Simulation summary

RuBC (P21/m, monoclinic), superlattice with 2/2 periodicity; r2SCAN; mean distance from B to its 3 nearest neighbours: 1.823 Å; mean distance from C to its 3 nearest neighbours: 1.741 Å